Computed values

Ba2CuP2 (Cmc21), +1.5% shear strain between [100] and [001] by PBEsol => density of states within about 0.2 eV of the Fermi level 0.618 states/eV per atom, energy relative to the unstrained cell 0.343 meV/atom, shear stress 0.255 GPa
TiPdNi4 (F-43m, cubic), under uniaxial strain of +2.4% in the [001] direction by PBEsol => density of states within about 0.2 eV of the Fermi level 1.076 states/eV per atom, energy relative to the unstrained cell 4.872 meV/atom, uniaxial stress, positive in tension 5.639 GPa
MgPd4Ag4 (I4/mmm), +1.5% biaxial strain in the (110) plane by r2SCAN => density of states within about 0.2 eV of the Fermi level 0.312 states/eV per atom, energy relative to the unstrained cell 2.301 meV/atom, mean in-plane stress, positive in tension 1.422 GPa
Ba2Au2Zn (C2/m), +0.8% biaxial strain in the (001) plane by WC => density of states within about 0.2 eV of the Fermi level 0.639 states/eV per atom
IrCuN4 (Cmmm, orthorhombic) by N12 => density of states within about 0.2 eV of the Fermi level 0.699 states/eV per atom
MnAgIn2Te4 (I-42m, tetragonal) by HSE06 => density of states within about 0.2 eV of the Fermi level 0.299 states/eV per atom, spin polarisation near the Fermi level -26.71 %, largest spin moment on one atom 4.601 μB
CaFeAgSi2 (I-4m2, tetragonal) by r2SCAN (remark: not the ground state) => density of states within about 0.2 eV of the Fermi level 0.554 states/eV per atom, spin polarisation near the Fermi level -51.74 %, largest spin moment on one atom 2.815 μB
Sc3Ni2Ag3 (P-62m) by LDA => density of states within about 0.2 eV of the Fermi level 0.664 states/eV per atom
VNi7 (P-6m2, hexagonal) by rVV10 (remark: doubtful: the average over energy may be far from the value at the Fermi level itself, and can even change the other way) => density of states within about 0.2 eV of the Fermi level 1.571 states/eV per atom
Mo2Al3 (I4/mmm, tetragonal), (001)-plane biaxial strain: -1.2% by LDA => density of states within about 0.2 eV of the Fermi level 0.549 states/eV per atom
YScPt2 (P4/mmm) by PBEsol => density of states within about 0.2 eV of the Fermi level 0.603 states/eV per atom, mean Fermi velocity 6.307 10⁵ m/s, shear modulus (Hill average) 40.92 GPa, Young's modulus (Hill average) 111.5 GPa, elastic constant C11 173.7 GPa, elastic constant C12 110.7 GPa
Cu2Nb2SeS5 (Cm, monoclinic) by PBEsol => density of states within about 0.2 eV of the Fermi level 0.075 states/eV per atom
PbSnSe3 (P4/mbm, tetragonal) by r2SCAN => density of states within about 0.2 eV of the Fermi level 0.273 states/eV per atom
HfAu4Zn (C2/m, monoclinic) by HISS => density of states within about 0.2 eV of the Fermi level 0.230 states/eV per atom
Lu2SnO (P4/nmm, tetragonal) by OFR2 => density of states within about 0.2 eV of the Fermi level 0.139 states/eV per atom
C11b molybdenum digermanide by WC => density of states within about 0.2 eV of the Fermi level 0.242 states/eV per atom, mean Fermi velocity 3.963 10⁵ m/s
RuB (P-6m2), -0.8% uniaxial strain along [11-20] by PBEsol => density of states within about 0.2 eV of the Fermi level 0.265 states/eV per atom, mean Fermi velocity 6.798 10⁵ m/s, energy relative to the unstrained cell 1.009 meV/atom, uniaxial stress, positive in tension -3.988 GPa
Cs2KTiF6 (Fm-3m, cubic) by LDA => density of states within about 0.2 eV of the Fermi level 0.819 states/eV per atom, spin polarisation near the Fermi level 100 %, largest spin moment on one atom 0.695 μB
BiTe (bismuth monotelluride) (Fm-3m, cubic), (001)-plane biaxial strain: +0.75% by HSE06 => density of states within about 0.2 eV of the Fermi level 0.753 states/eV per atom, mean Fermi velocity 12.64 10⁵ m/s
VZrS2Se2 (P-3m1, trigonal), pressurized to 3 GPa by revTPSS (remark: doubtful: the average over energy may be far from the value at the Fermi level itself, and can even change the other way) => density of states within about 0.2 eV of the Fermi level 0.330 states/eV per atom, spin polarisation near the Fermi level 50.81 %
RuCoPbO6 (P312, trigonal), under uniaxial strain of -2.25% in the [0001] direction by r2SCAN => density of states within about 0.2 eV of the Fermi level 0.323 states/eV per atom, spin polarisation near the Fermi level 71.08 %, largest spin moment on one atom 1.165 μB
NbWPtCu (Pmm2, orthorhombic), pressurized to 4 GPa by optB88-vdW => density of states within about 0.2 eV of the Fermi level 0.686 states/eV per atom, mean Fermi velocity 3.961 10⁵ m/s
ZrRu2N (P4/nmm, tetragonal), at the lattice parameters of ZrNb2N by vdW-DF2 => density of states within about 0.2 eV of the Fermi level 1.053 states/eV per atom, spin polarisation near the Fermi level 16.64 %, largest spin moment on one atom 0.702 μB
Ce4PdPtN4 (Cmmm, orthorhombic) by PBEsol => density of states within about 0.2 eV of the Fermi level 1.849 states/eV per atom